Within transition-state theory on optB88-vdW//r²SCAN+rVV10, the reaction [C6H4N3]H* + HfCl4 → [C6H4N3]HfCl3* + HCl at a full inhibitor layer of benzotriazole (bound by benzotriazole → C6H5N3*; 2.0 per nm²) on clean tungsten (110) surface (10 Pa gas pressure, 1.48 nm² cell) (remark: not checked against measurements; an unconfirmed saddle; with estimated vibrations) is found to have a log10 of net reaction events per site per second at 150 °C, disregarding competing reactions of -5.9, a log10 of net reaction events per site per second at 250 °C, disregarding competing reactions of -3.7 and a log10 of net reaction events per site per second at 350 °C, disregarding competing reactions of -3.3. An H atom (of a hydroxyl; nearest O at 0.985 and 1.74 Å; its O has In at 2.08 Å (which has 4 O), In at 2.15 Å (6 O)) at interstitial H (charge +1; as a hydroxyl; nearest metals Ga at 2.4 Å, In at 2.4 Å, In at 2.7 Å, Zn at 2.8 Å and Zn at 3.0 Å) in amorphous In-Ga-Zn oxide (In:Ga:Zn = 2:1:2) was studied in r2SCAN (remark: such values missed their lab check, which had only other elements; a learned potential made the glass), where its electric quadrupole coupling constant C_Q of the ²H nucleus equals 0.232 MHz and its EFG asymmetry parameter η equals 0.07.